First-principles data

| formula | symmetry | functional | remark | enthalpy of mixing ΔH_mix from the Cmcm end members BaZnO2 and SrZnO2 [meV atom⁻¹] |
|---|---|---|---|---|
| BaO4SrZn2 | Amm2 | WC | doubtful: the cell and its end members may not have kept one structure | 9.358 |